We ran GGA-PBEsol on the (10-10) surface of BaPt2In (P63/mmc) (8.0 Å film) and found that its E$_{surf}$ is 1.27 J m⁻². When the (110) face of Ru$_{2}$NiAl$_{2}$ (I4mm) (4.2 Å thin film) is calculated with MVS, the vacuum work function is 4.77 eV.